Computed values

| crystal | symmetry | system | functional | remark | theoretical band gap [eV] |
|---|---|---|---|---|---|
| 4H-GeC | P63mc | - | evGW@r2SCAN | - | 3.09 |
| GaAlPAs | No. 156 | +3% biaxial strain in the (0001) plane, other dimensions held | HSE06 | - | 1.59 |
| FeCo4Ni8 | C2/m | at 2 GPa | PBEsol | - | 0.00 |
| Si3N | No. 65 | at 4.5 GPa | HSEsol | - | 0.00 |
| C4H5IN2O | No. 2 | -4.5% biaxial strain in the (010) plane | HISS+SOC | - | 5.16 |
| Sc3Cu4 | No. 139 | +0.8% biaxial strain in the (001) plane | HISS | - | 0.00 |
| Na2CuSbS4 | No. 38 | -3% biaxial strain in the (001) plane | r2SCAN | - | 0.00 |
| KTlBiH | No. 156 | on the lattice of KInBiH | r2SCAN50 | doubtful | 1.89 |
| Ga7AlSe5S3 | No. 156 | at 2 GPa | HSE06+D3 | - | 1.79 |
| PbSnSe2 | P-1 | - | HSE12 | - | 1.19 |
| Ti7Co | No. 200 | - | HSE06 | - | 0.00 |
| TiMn2Te6 | No. 164 | - | HSE06 | - | 0.00 |
| Sc6PAs5 | No. 12 | - | HSE06 | - | 0.00 |
| BaTeWO6 | No. 143 | - | MS2 | - | 3.24 |
| HfTaSi | P-62m | on the lattice of HfMoSi | LDA | - | 0.00 |
| Ca3CuN2O | No. 123 | - | HSE06 | - | 0.00 |
| V3WTi2C6 | P-3m1 | on the lattice of Ta3WTi2C6 | HSE06 | - | 0.00 |
| GeSi9C2 | No. 156 | - | LDA | - | 0.00 |
| In6GaAs7 | No. 146 | - | r2SCAN | - | 0.17 |
| Zr2GeC MAX phase | No. 194 | +2.25% biaxial strain in the (0001) plane | HSE06 | - | 0.00 |
| TiNb3Co7Al | No. 160 | - | PBEsol | - | 0.00 |
| Rh3P2 | No. 115 | - | HSE06 | - | 0.00 |
| SnGe6Se3Te4 | No. 160 | - | HSE06 | - | 0.41 |
| Ba3Al2In4 | No. 12 | at 1.5 GPa | HISS | - | 0.00 |